Computed values

formula	symmetry	method	surface energy [J/m2]
(001)-oriented K₉Sc₆Sb₇Se₂₄ surface	C2/m, No. 12	r²SCAN+rVV10	0.19